{"compound": "amorphous InGaZnO4 cooled from the melt at 270 K/ps", "system": "O atom (bonded to 1 Ga and 2 Zn at 1.77 to 1.91 Å), defect-free, quenched sample 5", "method": "r2SCAN meta-GGA", "remark": "such values missed their lab check; a learned potential made the glass", "nuclear quadrupole coupling constant C_Q of ¹⁷O [MHz]": 4.04, "asymmetry η_Q of the quadrupole coupling tensor": 0.88}